First-principles data

Hf$_{2}$KCs$_{3}$O$_{6}$ (P$\bar{1}$, #2) by DFT (r2SCAN) => crystal density 5.97 g/cm3, formation energy ΔE$_{cp}$ relative to the most competing phases 10 meV per atom, energy of cohesion 5.42 eV/atom
MgZn7Pd4O12 (P-4m2) by DFT (r2SCAN) => cell volume per atom 12.1 Å^3/atom